Q: What does DFT (r2SCAN) give for an O atom (bonded to 2 Ga and 1 Zn; 3.26 Å from the defect) (the higher in coupling of 2 such) at an O vacancy (charge +2; the missing O was bonded to 3 Ga; nearest metals Ga at 2.4 Å, Ga at 2.5 Å, Ga at 2.6 Å, Ga at 2.8 Å and Zn at 3.0 Å) in amorphous Ga-Zn oxide (Ga:Zn = 2:1) (remark: such values missed their lab check; a learned potential made the glass; includes a lasting rearrangement of the glass)?
A: The C_Q(¹⁷O) is 4.23 MHz and the quadrupole asymmetry parameter η is 0.79.

Task: estimate the HSE06 on r²SCAN geometries result for an O atom (of a hydroxyl; neighbours Zn at 1.98 Å (which has 4 O), Zn at 2.04 Å (4 O); H at 0.968 Å; 0.97 Å from the defect) at an O vacancy holding two H (charge +2; as one H on metal and a hydroxyl; the missing O was bonded to 2 Ga and 1 Zn; nearest metals Ga at 1.4 Å, Zn at 1.9 Å, Ga at 2.3 Å, Zn at 3.6 Å and Zn at 3.6 Å) in amorphous Ga-Zn-O with Ga:Zn = 1:5 (remark: such values missed their lab check; a learned potential made the glass; includes a lasting rearrangement of the glass).
Answer: C_Q(¹⁷O) -6.20 MHz and quadrupole asymmetry parameter η 0.38

Task: estimate the LAK on r²SCAN geometries result for an O atom (bonded to 1 In, 1 Ga and 2 Zn; 3.08 Å from the defect) at interstitial H (charge -1; as a hydroxyl; nearest metals Ga at 2.4 Å, Zn at 2.6 Å, Zn at 2.8 Å, In at 2.9 Å and Ga at 3.0 Å) in amorphous oxide with a metal composition of In:Ga:Zn = 4:2:3 (remark: such values missed their lab check; a learned potential made the glass; metals trap two of the electrons, and in HSE06 such forms are almost never as stable as charge +1; the sign means little, as η is near 1).
Answer: C_Q(¹⁷O) -2.01 MHz

Q: What does DFT (r2SCAN) give for an O atom (bonded to 2 In and 2 Zn; 3.65 Å from the defect) at an O vacancy holding one H (charge +1; as H on metal; the missing O was bonded to 1 In and 3 Zn; nearest metals Zn at 1.9 Å, Zn at 1.9 Å, Zn at 2.3 Å, In at 2.4 Å and Ga at 3.6 Å) in amorphous InGaZnO4 (cooled at 270 K/ps) (remark: such values missed their lab check; a learned potential made the glass)?
A: The C_Q(¹⁷O) is 1.74 MHz and the quadrupole asymmetry parameter η is 0.63.

Task: estimate the DFT (r2SCAN) result for an O atom (bonded to 3 Ga; 3.14 Å from the defect) at an O vacancy (charge 0; the missing O was bonded to 3 Ga; nearest metals Ga at 1.5 Å, Ga at 1.7 Å, Ga at 2.2 Å, Ga at 3.3 Å and Ga at 3.5 Å) in amorphous Ga2O3 (remark: such values missed their lab check; a learned potential made the glass).
Answer: C_Q(¹⁷O) 5.98 MHz and quadrupole asymmetry parameter η 0.39

Task: estimate the DFT (r2SCAN) result for an O atom (of a hydroxyl; neighbours In at 2.28 Å (which has 6 O), In at 2.30 Å (6 O), In at 2.31 Å (6 O); H at 0.977 Å; 0.98 Å from the defect) at interstitial H (charge +1; as a hydroxyl; nearest metals In at 2.6 Å, Zn at 2.7 Å, In at 2.7 Å, Ga at 2.7 Å and In at 2.8 Å) in amorphous oxide with a metal composition of In:Ga:Zn = 3:1:1 (remark: such values missed their lab check; a learned potential made the glass).
Answer: C_Q(¹⁷O) -6.28 MHz and quadrupole asymmetry parameter η 0.22

Task: estimate the LAK on r²SCAN geometries result for an O atom (bonded to 2 In, 1 Ga and 1 Zn; 3.64 Å from the defect) at interstitial H (charge +1; as a hydroxyl; nearest metals Ga at 2.4 Å, Ga at 2.5 Å, Ga at 2.8 Å, Ga at 2.8 Å and In at 3.2 Å) in amorphous In-Ga-Zn oxide (In:Ga:Zn = 2:3:1) (remark: such values missed their lab check; a learned potential made the glass).
Answer: C_Q(¹⁷O) 2.95 MHz

Task: estimate the DFT (r2SCAN) result for an O atom (bonded to 4 Zn; 3.13 Å from the defect) at interstitial H (charge -1; as H on metal; nearest metals Zn at 1.7 Å, Zn at 1.7 Å, Zn at 2.6 Å, In at 3.0 Å and Zn at 3.1 Å) in amorphous In-Zn-O with In:Zn = 1:3 (remark: such values missed their lab check; a learned potential made the glass; usually not the lowest form at this charge; includes a lasting rearrangement of the glass; the sign means little, as η is near 1).
Answer: C_Q(¹⁷O) 2.66 MHz and quadrupole asymmetry parameter η 0.94

Q: What does DFT (r2SCAN) give for an O atom (bonded to 3 In and 2 Zn; 2.66 Å from the defect) at interstitial H (charge -1; as H on metal; nearest metals In at 1.8 Å, In at 2.5 Å, In at 2.9 Å, In at 3.2 Å and Zn at 3.3 Å) in amorphous oxide with a metal composition of In:Ga:Zn = 2:1:3 (remark: such values missed their lab check; a learned potential made the glass; usually not the lowest form at this charge)?
A: The C_Q(¹⁷O) is 1.41 MHz and the quadrupole asymmetry parameter η is 0.76.

Q: What does LAK on r²SCAN geometries give for an O atom (bonded to 3 In and 1 Zn; 3.36 Å from the defect) at interstitial H (charge -1; as a hydroxyl; nearest metals In at 2.2 Å, Zn at 2.4 Å, Zn at 2.5 Å, In at 2.5 Å and In at 2.9 Å) in amorphous oxide with a metal composition of In:Ga:Zn = 5:1:6 (remark: such values missed their lab check; a learned potential made the glass; metals trap two of the electrons, and in HSE06 such forms are almost never as stable as charge +1; includes a lasting rearrangement of the glass)?
A: The C_Q(¹⁷O) is -1.30 MHz.

Task: estimate the LAK on r²SCAN geometries result for an O atom (bonded to 3 Ga; to 3 Ga and 1 Zn without the defect; 3.94 Å from the defect) at interstitial H (charge -1; as H on metal; nearest metals Zn at 1.9 Å, In at 1.9 Å, Ga at 2.6 Å, In at 2.8 Å and Zn at 2.8 Å) in amorphous oxide with a metal composition of In:Ga:Zn = 1:3:2 (remark: such values missed their lab check; a learned potential made the glass; usually not the lowest form at this charge; includes a lasting rearrangement of the glass).
Answer: C_Q(¹⁷O) 4.53 MHz

Q: What does HSE06 on r²SCAN geometries give for an O atom (bonded to 3 In and 1 Ga; to 2 In and 1 Ga without the defect; 3.97 Å from the defect) at an O vacancy holding one H (charge +1; as H on metal; the missing O was bonded to 2 In and 1 Ga; nearest metals In at 1.8 Å, In at 2.0 Å, Ga at 2.8 Å, In at 3.6 Å and Ga at 3.7 Å) in amorphous In-Ga-O with In:Ga = 1:1 (remark: such values missed their lab check; a learned potential made the glass; includes a lasting rearrangement of the glass)?
A: The C_Q(¹⁷O) is -2.32 MHz.

Q: What does r²SCAN with semicore states give for an O atom (bonded to 2 Ga and 1 Zn at 1.84 to 2.04 Å) in amorphous oxide with a metal composition of In:Ga:Zn = 1:1:4 (quenched sample no. 3, free of defects) (remark: such values missed their lab check; a learned potential made the glass)?
A: The C_Q(¹⁷O) is 4.87 MHz.

Q: What does DFT (r2SCAN) give for an O atom (bonded to 4 In; 3.40 Å from the defect) at an O vacancy (charge 0; the missing O was bonded to 3 In; nearest metals In at 1.8 Å, In at 1.8 Å, In at 2.1 Å, Ga at 3.6 Å and Zn at 3.7 Å) in amorphous In-Ga-Zn oxide (In:Ga:Zn = 3:1:2) (remark: such values missed their lab check; a learned potential made the glass)?
A: The C_Q(¹⁷O) is 3.39 MHz and the quadrupole asymmetry parameter η is 0.49.

Task: estimate the LAK on r²SCAN geometries result for an O atom (bonded to 1 In and 2 Ga; to 1 In, 2 Ga and 1 Zn without the defect; 2.60 Å from the defect) at interstitial H (charge -1; as a hydroxyl; nearest metals Ga at 2.4 Å, Zn at 2.6 Å, Ga at 2.6 Å, Ga at 2.6 Å and In at 2.9 Å) in amorphous oxide with a metal composition of In:Ga:Zn = 2:1:1 (remark: such values missed their lab check; a learned potential made the glass; the structure isn't a minimum in HSE06; metals trap two of the electrons, and in HSE06 such forms are almost never as stable as charge +1; includes a lasting rearrangement of the glass).
Answer: C_Q(¹⁷O) 5.31 MHz

Task: estimate the LAK on r²SCAN geometries result for an O atom (bonded to 1 In and 2 Ga; 3.73 Å from the defect) at interstitial H (charge +1; as a hydroxyl; nearest metals Ga at 2.3 Å, Ga at 2.6 Å, Ga at 2.6 Å, Ga at 2.7 Å and Ga at 2.9 Å) in amorphous In-Ga-O with In:Ga = 1:5 (remark: such values missed their lab check; a learned potential made the glass).
Answer: C_Q(¹⁷O) 4.40 MHz

Task: estimate the HSE06 on r²SCAN geometries result for an O atom (of a hydroxyl; neighbours Zn at 2.10 Å (which has 4 O), In at 2.19 Å (6 O), In at 2.19 Å (5 O); H at 0.995 Å; 0.99 Å from the defect) at interstitial H (charge -1; as a hydroxyl; nearest metals In at 2.6 Å, Zn at 2.7 Å, In at 2.7 Å, In at 2.7 Å and In at 2.8 Å) in amorphous oxide with a metal composition of In:Ga:Zn = 2:1:2 (remark: such values missed their lab check; a learned potential made the glass; it may ionize in a larger cell; metals trap two of the electrons, and in HSE06 such forms are almost never as stable as charge +1; includes a lasting rearrangement of the glass).
Answer: C_Q(¹⁷O) -4.61 MHz and quadrupole asymmetry parameter η 0.80

Q: What does DFT (r2SCAN) give for an O atom (bonded to 2 In and 2 Zn; 3.70 Å from the defect) at an O vacancy holding one H (charge +1; as H on metal; the missing O was bonded to 2 In, 1 Ga and 1 Zn; nearest metals In at 2.0 Å, In at 2.2 Å, Zn at 2.5 Å, Ga at 2.8 Å and Zn at 3.6 Å) in amorphous oxide with a metal composition of In:Ga:Zn = 5:1:3 (remark: such values missed their lab check; a learned potential made the glass; the structure isn't a minimum in HSE06; the sign means little, as η is near 1)?
A: The C_Q(¹⁷O) is -2.34 MHz and the quadrupole asymmetry parameter η is 0.94.

Task: estimate the HSE06 on r²SCAN geometries result for an O atom (bonded to 1 In and 2 Ga; 3.07 Å from the defect) at interstitial H (charge -1; as a hydroxyl; nearest metals In at 2.6 Å, Ga at 2.6 Å, In at 2.8 Å, In at 2.8 Å and In at 3.1 Å) in amorphous In-Ga-O with In:Ga = 3:1 (remark: such values missed their lab check; a learned potential made the glass; it may ionize in a larger cell; metals trap two of the electrons, and in HSE06 such forms are almost never as stable as charge +1; includes a lasting rearrangement of the glass).
Answer: C_Q(¹⁷O) 5.24 MHz

Task: estimate the DFT (r2SCAN) result for an O atom (bonded to 1 In and 2 Zn; 2.85 Å from the defect) at interstitial H (charge -1; as H on metal; nearest metals In at 1.9 Å, In at 2.3 Å, Zn at 2.6 Å, Zn at 2.9 Å and In at 3.2 Å) in amorphous In-Zn-O with In:Zn = 5:1 (remark: such values missed their lab check; a learned potential made the glass; usually not the lowest form at this charge).
Answer: C_Q(¹⁷O) 4.73 MHz and quadrupole asymmetry parameter η 0.17

Q: What does DFT (r2SCAN) give for an O atom (bonded to 3 Ga at 1.81 to 1.90 Å) in amorphous Ga-Zn-O with Ga:Zn = 5:1 (quenched sample no. 1, free of defects) (remark: such values missed their lab check; a learned potential made the glass)?
A: The C_Q(¹⁷O) is 5.56 MHz and the quadrupole asymmetry parameter η is 0.65.

Task: estimate the DFT (r2SCAN) result for an O atom (bonded to 4 Zn at 1.89 to 2.02 Å) in amorphous In-Zn-O with In:Zn = 1:5 (quenched sample no. 2, free of defects) (remark: such values missed their lab check; a learned potential made the glass).
Answer: C_Q(¹⁷O) -1.49 MHz and quadrupole asymmetry parameter η 0.69

Q: What does LAK on r²SCAN geometries give for an O atom (bonded to 2 In and 1 Zn at 1.92 to 2.06 Å) in amorphous In-Ga-Zn oxide (In:Ga:Zn = 4:1:1) (defect-free, quenched sample 2) (remark: such values missed their lab check; a learned potential made the glass)?
A: The C_Q(¹⁷O) is 4.32 MHz.

Task: estimate the DFT (r2SCAN) result for an O atom (bonded to 3 In and 1 Zn; 3.85 Å from the defect) at an O vacancy holding one H (charge -1; as H on metal; the missing O was bonded to 4 In; nearest metals In at 1.7 Å, In at 1.9 Å, In at 2.2 Å, In at 3.1 Å and In at 3.7 Å) in amorphous oxide with a metal composition of In:Ga:Zn = 10:1:1 (remark: such values missed their lab check; a learned potential made the glass; it may ionize in a larger cell; metals trap two of the electrons, and in HSE06 such forms are almost never as stable as charge +1).
Answer: C_Q(¹⁷O) -2.87 MHz and quadrupole asymmetry parameter η 0.06

Task: estimate the HSE06 on r²SCAN geometries result for an O atom (bonded to 2 Ga and 1 Zn at 1.85 to 2.00 Å) in amorphous Ga-Zn-O with Ga:Zn = 1:2 (quenched sample no. 1, free of defects) (remark: such values missed their lab check; a learned potential made the glass; the sign means little, as η is near 1).
Answer: C_Q(¹⁷O) -5.73 MHz

Task: estimate the r²SCAN with semicore states result for an O atom (bonded to 1 In and 3 Zn at 1.93 to 2.11 Å) in amorphous oxide with a metal composition of In:Ga:Zn = 1:3:6 (quenched sample no. 1, free of defects) (remark: such values missed their lab check; a learned potential made the glass).
Answer: C_Q(¹⁷O) 2.27 MHz

Q: What does LAK on r²SCAN geometries give for an O atom (bonded to 2 Ga and 1 Zn at 1.79 to 1.95 Å) in amorphous oxide with a metal composition of In:Ga:Zn = 3:2:1 (quenched sample no. 1, free of defects) (remark: such values missed their lab check; a learned potential made the glass)?
A: The C_Q(¹⁷O) is 3.79 MHz.